First-principles data

## SrFe2GeO6 (P4/mmm, #123), at p = 2 GPa
HSEsol results
largest local spin magnetic moment μ_spin: 3.349 Bohr magnetons

## InBNP (Cm, #8)
PET-MAD-S 1.6 (machine-learned potential) results
remark: without LO-TO splitting
ω_max(Γ): 1004 cm^-1